When the gas-phase reaction Ta(CH3O)5 + N2H4 → Ta(NH2NH)(CH3O)4 + CH3OH is calculated with PBE0-D3(BJ)//ωB97X-D3(BJ) (remark: the same calculation in ωB97M-V missed its lab check on transition metals' reaction enthalpies), the ΔH of reaction at 298 K is 30.4 kJ mol⁻¹.

When Hf at the Σ5 (210)[001] symmetric tilt grain boundary in fcc Rh (substituting for Rh 1.9 Å from the boundary plane, one solute atom per 0.81 nm²) is calculated with DFT-r2SCAN (remark: this method missed its lab check), the E_seg vs. substitutional solute in bulk Rh (E_seg < 0: segregation favored) is -0.43 eV.

When interstitial copper at a coherent (111) twin boundary in BP (F-43m) (rotation twin, q = +1) is calculated with HSE06 on r2SCAN geometries (VASP) (remark: not checked against measurements; uncertain by about 0.005 eV from the potential step across the fault), the minimum segregation energy over sites in the planar fault, for the side of the polar fault on which the defect has the lower energy, negative if bound to the fault is 0.040 eV and the dopant segregation energy at the most favorable site near the fault, taken from the side of the polar fault with the lower dopant energy, negative values meaning segregation is favored is -0.002 eV.

When the band of the O-H stretch of hydrogen-bonded OH bonded to Ta (one mode per cell) at the reacting site after the step Ta-O-H* + HfCl4 → Ta-O-HfCl3* + HCl (earlier: TaCl5 binds at O-H and loses Cl as HCl, then H2O replaces the grafted group's Cl with OH, releasing HCl (four times)) on α-cristobalite SiO2(101) with 4.9 single silanols per nm² (1.6 nm² cell) is calculated with r2SCAN+rVV10 (remark: not checked against measurements; the product may have lower forms), the infrared intensity per cell for polarization perpendicular to the surface is 110 km/mol.

When the reaction Ni(CH2CHCH2)(Cp)* → Ni(CH2CHCH2)* + (Cp)* on Si-terminated NiSi2(111) precovered with 5.2 CH2CHCH2 per nm² (1.15 nm² cell) is calculated with harmonic transition-state theory on rev-vdW-DF2 (remark: this method missed its lab check on clean surfaces' barriers; the surface itself rearranges; the layer rearranges into a lower form than its reference; counts from the reactant's rearranged layer; the top may be too high, as its layer is in a higher form than the reactant's; the search may have missed a lower arrangement of the layer; a lower path may have been missed; only an estimate, as no saddle converged; may be too fast, as any rise to the separated fragments isn't counted), the log10 of the forward rate coefficient in s⁻¹ at 200 °C is -32.4, the log10 of the forward rate coefficient in s⁻¹ at 300 °C is -24.5 and the log10 of the forward rate coefficient in s⁻¹ at 400 °C is -19.0.

We ran ωB97X-D3(BJ) on gaseous GeCl3(hfac) (name: trichloro(hexafluoroacetylacetonato)germane) and found that its shortest distance from the central germanium atom to a ligand chlorine atom is 2.092 Å, its longest centre–ligand distance r_max(Ge–Cl) is 2.104 Å, its shortest distance from the central germanium atom to a ligand oxygen atom is 1.784 Å, its longest centre–ligand distance r_max(Ge–O) is 2.901 Å, its smallest Cl–Ge–Cl bond angle is 108 degrees and its largest Cl–Ge–Cl bond angle is 116 degrees.

We ran r2SCAN+rVV10 with HSE06 band edges on the point defect Pd_In in zinc-blende InSb (using elemental reference phases for the atomic chemical potentials) (remark: an unsure finite-size correction; not checked against measurements) and found that its ΔHf (EF = E_VBM + Eg/2) is 1.76 eV and its stable charge state q at midgap EF is 0.00 e.

We ran DFT-r2SCAN on an In atom (bonded to 5 O; 3.89 Å from the defect) at an O vacancy (charge 0; the missing O was bonded to 1 In, 1 Ga and 2 Zn; nearest metals In at 1.5 Å, Zn at 1.8 Å, Ga at 2.0 Å, Zn at 2.5 Å and Ga at 3.6 Å) in amorphous In-Ga-Zn oxide (In:Ga:Zn = 1:3:2) (remark: not checked against measurements; a learned potential made the glass; with the core hole its sign may differ) and found that its In 1s binding energy shift without final-state effects, relative to the In average in the defect-free film is 0.13 eV and its initial-state In 1s core-level shift (CLS) from the same atom's binding energy in the pristine structure is 0.04 eV.

We ran r2SCAN on HSE06 geometries on the (Ti_Hf + N_O) complex in baddeleyite-type HfO2 (charge +2, spin 1/2, on the O site with 3 Hf at a mean 2.08 Å, about C1 symmetry, nucleus: O with 1 N at 1.37 Å, 2 Hf at 2.23 to 2.26 Å and 1 Ti at 2.26 Å, 1.37 Å from the atom with the most spin) and found that its ¹⁷O quadrupolar coupling constant CQ is -11.3 MHz and its Voronoi atomic spin population ρ is 0.115 electrons.

When an uncharged 180° domain wall in the SnS-prototype SnGeSe2 monolayer with germanium and selenium above and tin and selenium below (starting geometry with the wall between two rows, 2 walls in 10 unit cells) is calculated with DFT-PBEsol (remark: not checked against measurements; the wall may be at a saddle, and functionals differ widely), the DW energy EDW (negative if the striped state is preferred) is 29.86 meV/Å, the DW thickness via the steepest gradient between neighbouring rows is 6.7 Å and the maximum polar displacement within a domain as a fraction of the single-domain value is 0.98.

We ran PBEsol on r2SCAN geometries on the point defect Nb_Hf in HfB2 (hafnium boride) (P6/mmm) (chemical potentials bounded by the elemental phases or spontaneous vacancy formation, competing compounds not considered) (remark: not checked against measurements; may not be converged with the cell's size) and found that its solution energy of Nb under Hf-rich conditions, relative to bulk Nb is 0.83 eV and its solution energy of Nb under B-rich conditions, relative to bulk Nb is -2.40 eV.

When In(CH3)Cl2 + Al(CH3)3 → In(CH3)2Cl + Al(CH3)2Cl (gas-phase ligand exchange) is calculated with ωB97X-D3(BJ), the r(In–Cl) of the reacting bond in the first reactant is 2.31 Å, the In–Cl Mayer bond order in the first reactant (reacting bond) is 1.00, the q_Hirshfeld(In) in the first reactant is 0.64 e, the bond distance d(Al–C) (reactant 2, reacting bond) is 1.96 Å, the Mayer bond order (MBO) of the reactive Al–C bond in the second reactant is 1.05 and the aluminum partial charge in reactant 2 (Hirshfeld scheme) is 0.59 e.

We ran DFT-HSE06 on the point defect Au_Zn in zinc-blende ZnS (global-minimum configuration found for each charge state) (remark: the spin is unsure; not checked against measurements) and found that its (+1/0) charge transition level above the VBM at -1.5% hydrostatic volume change is 0.219 eV, its (+1/0) charge transition level above the VBM at +1.5% hydrostatic volume change is 0.250 eV, its charge transition level ε(+1/0) relative to the VBM at -2% biaxial strain in the (001) plane, most favorable defect orientation is 0.185 eV, its charge transition level ε(+1/0) relative to the VBM at +2% biaxial strain in the (001) plane, most favorable defect orientation is 0.108 eV, its Fermi level above EV at which the stable charge state changes between +1 and 0, for the lowest-energy defect orientation at -1% strain under uniaxial stress along [110] is 0.177 eV and its Fermi level above EV at which the stable charge state changes between +1 and 0, for the lowest-energy defect orientation at +1% strain under uniaxial stress along [110] is 0.222 eV.

We ran r2SCAN molecular dynamics on one impact of a neutral 25 eV Xe atom on (2×1)-reconstructed silicon (100) surface with one hydrogen atom bonded to each dimer atom (normal incidence, impact parameter 1.92 Å to Si (1.2 Å below the top) and 0.14 Å to another Si (2.5 Å below the top), slab at 0 K) (remark: one trajectory, not a mean) and found that its Xe projectile depth at deepest penetration (from the topmost host atom, positive downward) is 3.92 Å, its distance of closest approach between the projectile and any H atom is 2.89 Å, its distance of closest approach between the projectile and any Si atom is 2.12 Å, its maximum Si recoil energy in the slab is 5.60 eV and its maximum H recoil energy in the slab is 0.04 eV.

When the gas-phase protolysis GeH2(OH)2 + H2O → GeH(OH)3 + H2 is calculated with ωB97X-D3(BJ), the r(Ge–O) for the bond formed in the first product is 1.76 Å, the Mayer bond order (MBO) of the newly formed Ge–O bond in the first product is 1.10, the Hirshfeld partial charge on the Ge atom of the first product is 0.57 e, the length of the new H-H bond in the second product is 0.76 Å and the Mayer bond order between the two newly bonded H atoms of the second product is 1.00.

When vanadium (V, which isn't a vacancy) on Al's site in wurtzite AlN (P63mc) (charge 0, spin 1, about C3v symmetry, nucleus: V with 4 N at 1.96 to 2.01 Å, part of the defect and with the most spin) is calculated with DFT-HSE06 (remark: not checked against measurements), the quadrupole coupling constant e²qQ/h for ⁵¹V is -0.11 MHz.

When the (Zn_Ga + S_As) complex in zinc-blende GaAs (F-43m) (charge 0, atom: Zn with 3 As at 2.43 Å and 1 S at 2.50 Å, part of the defect) is calculated with DFT-r2SCAN, the ground-state q_Bader(Zn) is 0.63 e.

We ran HISS on P on Si's site with added H near the interface of nitrided SiO2 on the polar faces of 4H-SiC (4H-SiC (0001) Si-face/SiO2 after nitridation, interface 1, 0.7 Å into the 4H-SiC) (remark: one site in one model; not checked against measurements) and found that its hydrogen binding energy referenced to the isolated atom (εF = E_VBM of 4H-SiC, positive if favorable) is 3.52 eV, its energy cost of removing the bound H as a free atom with EF at mid-gap of 4H-SiC is 2.65 eV and its H removal energy referenced to the free atom at EF = Ev + Eg of 4H-SiC (positive if bound) is 4.49 eV.

We ran RPBE on rescaled r2SCAN geometries on a free-standing [2-1-10] NW (diameter 0.97 nm) of VSi2 (vanadium silicide) (P6222) (27-atom V9Si18 repeat unit, axial transport at 300 K) (remark: not checked against measurements; partly reconstructed from the ideal cut) and found that its ballistic conductance is 3.43 G₀, its ballistic conductance per unit cross-sectional area is 0.348 ×10¹⁵ S/m², its conductance per unit cross section relative to bulk in the ballistic limit is 0.836, its conductivity ratio σ/σ_bulk assuming equal, constant relaxation times is 0.906 and its relative contribution of the majority spin channel to the total ballistic conductance is 48 %.

When the gas-phase reaction RuOF3I + HI → RuOF2I2 + HF is calculated with transition-state theory with Eckart tunneling on r2SCAN-D4//ωB97X-D3(BJ) (remark: the same calculation in ωB97M-V missed its lab check on rates), the log10 rate constant (cm3 molecule-1 s-1, 100 °C, high-P limit) is -16.1, the log10 rate constant (cm3 molecule-1 s-1, 200 °C, high-P limit) is -15.6, the log10 rate constant (cm3 molecule-1 s-1, 300 °C, high-P limit) is -15.3 and the log10 rate constant (cm3 molecule-1 s-1, 400 °C, high-P limit) is -15.0.

When Zn-substituted InAlP2 (P-4m2, 6.25% of Al atoms replaced, dopant density 6.8×10²⁰ cm⁻³) (ordered alloy supercell, periodic charge-neutral doping, pristine r2SCAN lattice constants, SOC not included) is calculated with TASK on r2SCAN geometries (remark: not checked against measurements), the ratio of doped to pristine band group velocity at the Fermi level, with supercell folding corrected for is 0.96, the band-unfolding weight on the Fermi surface is 87 %, the fraction of the band's weight on zinc at the Fermi surface is 2.9 % and the wavefunction weight of the undoped band on the replaced atom at kF is 0.3 %.

We ran r2SCAN+rVV10 on Hf(NMe2)4 adsorbed on GaN(10-10), with one F on each top Ga and one H on each top N (associative (non-dissociative) adsorption at 1.01 nm⁻²) (remark: at best metastable, as a reacted form is lower in r2SCAN+rVV10) and found that its Q_Bader(adsorbate), net is 0.28 e and its vacuum level shift ΔE_vac due to adsorption is -1.15 eV.

We ran ωB97M-V//ωB97X-D3(BJ) on the gas-phase ligand exchange WH2Cp2 + Al(C2H5)3 → WH(C2H5)Cp2 + AlH(C2H5)2 (remark: not checked against measurements) and found that its 298 K activation enthalpy for the singlet channel measured from the separated-reactant asymptote is 146.9 kJ mol⁻¹.

We ran DFT-r2SCAN on the (O_i + Si_Zr) complex in baddeleyite (ZrO2) (charge +1, at a 3-fold site of O, C1 symmetry, local vibrational mode: the only one, mainly a stretch of O-O) and found that its proportion of the vibrational mode's kinetic energy localised on the oxygen of the defect is 0.49 and its fraction of the mode's kinetic energy on one O atom 1.35 Å from the defect O atom is 0.49.

We ran DD-PBE0 on HSE06 geometries on N on O's site next to a vacancy of Al in θ-Al2O3 (C2/m) (charge -1, spin 1/2, on the Al site with 4 O at a mean 1.77 Å and the O site with 3 Al at a mean 1.79 Å, about C1 symmetry, nucleus: Al with 3 O at 1.74 to 1.78 Å and 1 N at 1.89 Å, 1.89 Å from the atom with the most spin) (remark: this charge is never the stable one) and found that its aluminum-27 nuclear quadrupole coupling eQV_zz/h is 11.2 MHz and its Voronoi atomic spin population ρ is 0.007 electrons.

When an N atom (bonded to 2 C and Ti, and to Mo of the surface; one of 2 alike) of intact adsorbed Ti(NMe2)4 on O(2×1)/Mo(110) with threefold-hollow adsorption at θ_O = 0.5 (coverage 0.89 × 10¹⁴ cm⁻²) is calculated with r2SCAN ΔSCF on r2SCAN+rVV10 geometries (remark: not checked against measurements; at best metastable, as a reacted form is lower), the N 1s BE shift vs. N bonded to 2 C and Ti in Ti(NMe2)4(g) (adsorbate-free surface WF added) is 0.07 eV, the initial-state part of the N 1s shift (relative to N bonded to 2 C and Ti in gaseous Ti(NMe2)4, after adding the adsorbate-free surface's work function) is 2.30 eV and the final-state (screening) part of the N 1s shift (relative to N bonded to 2 C and Ti in gaseous Ti(NMe2)4, after adding the adsorbate-free surface's work function) is -2.23 eV.

When the reaction Ni(CH2CHCH2)(Cp)* → Ni(cyclo[CCHCHCHCH])(CH2CHCH2)* + H* on Al/Ni-terminated NiAl(110) precovered with 4.3 C2H5 per nm² (0.94 nm² cell) is calculated with harmonic transition-state theory on rev-vdW-DF2 (remark: this method missed its lab check on clean surfaces' barriers; the layer rearranges into a higher form than its reference, and a lower one may exist; may be too fast, as any rise to the separated fragments isn't counted), the log10 of the forward rate coefficient in s⁻¹ at 200 °C is 1.5, the log10 of the forward rate coefficient in s⁻¹ at 300 °C is 3.3, the log10 of the forward rate coefficient in s⁻¹ at 400 °C is 4.6 and the log₁₀ of the reaction probability per gas-surface collision at 300 °C, without blocking by the layer is -10.5.

When a Ga atom (bonded to 4 O; 3.91 Å from the defect) at an O vacancy holding one H (charge +1; as H on metal; the missing O was bonded to 1 In and 2 Ga; nearest metals Ga at 1.9 Å, In at 2.2 Å, Ga at 2.3 Å, Ga at 3.1 Å and Ga at 3.7 Å) in amorphous In-Ga-O with In:Ga = 1:2 is calculated with HSE06 on r2SCAN geometries (remark: such values missed their lab check; a learned potential made the glass), the C_Q (e²qQ/h) of ⁷¹Ga is 10.7 MHz.

When orthorhombic antipolar ZrO2 (space group No. 61, Pbca) containing titanium on 12.5% of its cation sites (εxx = εyy = +2% referred to the polar phase's (111) plane, this phase's own lowest-energy orientation, one SQS realization, Zr28Ti4O64) is calculated with r2SCAN+rVV10 (remark: not checked against measurements), the pseudocubic lattice parameter, shortest axis is 5.038 Å, the intermediate edge length of the pseudocubic cell is 5.091 Å and the longest pseudocubic lattice parameter is 5.280 Å.

We ran LAK with a full core hole on r2SCAN geometries on an O atom (of a hydroxyl; neighbours Ga at 1.81 Å (which has 4 O), Zn at 1.98 Å (4 O); H at 0.966 Å; 0.97 Å from the defect) at interstitial H (charge +1; as a hydroxyl; nearest metals Ga at 2.4 Å, Zn at 2.6 Å, Ga at 3.2 Å, In at 3.2 Å and Ga at 3.4 Å) in low-density amorphous InGaZnO4 (4.75 g/cm³) (broadening width 1 eV, energies corrected to reproduce the experimental peak in ZnO) (remark: not checked against measurements; a learned potential made the glass; includes a lasting rearrangement of the glass) and found that its O K-edge absorption intensity at the top of peak 1 of 3 (as a cross section) is 1.27 Mb, its O K-edge XAS peak cross-section (peak 2 of 3) is 1.27 Mb and its O K-edge absorption cross section at the 3rd of 3 peaks is 0.55 Mb.

When layered hexagonal (held flat) AlN with Mg on 16.7% of the cation sites and Hf on 16.7% of the cation sites (clamped to the wurtzite phase's (0001) plane at +1% biaxial strain, one quasi-random Al32Mg8Hf8N48 cell) is calculated with r2SCAN+rVV10 (remark: the same calculation in HSE06 missed its lab check), the calculated electronic band gap (counting any defect levels) is 1.24 eV.

When the point defect Co_Si in Pd2Si (palladium silicide) (P-62m) (lowest-energy inequivalent site) is calculated with optB86b-vdW on r2SCAN geometries (remark: not checked against measurements), the solution energy of Co relative to bulk Co and bulk Si is 2.62 eV.